Within r2SCAN with half a core hole, an O atom (neighbours Ga at 1.84 Å (which has 4 O), Ga at 1.97 Å (4 O), In at 2.20 Å (5 O), In at 2.29 Å (6 O)) in amorphous 2:3:1 indium-gallium-zinc oxide (no defects, quench #6, broadening = 1 eV, energy calibrated to expt. ZnO peak) (remark: not checked against measurements; a learned potential made the glass) is found to have a peak cross-section of the O K-edge absorption (1st of 3 peaks) of 1.06 Mb, a peak cross-section of the O K-edge absorption (2nd of 3 peaks) of 1.59 Mb and a peak cross-section of the O K-edge absorption (3rd of 3 peaks) of 0.52 Mb.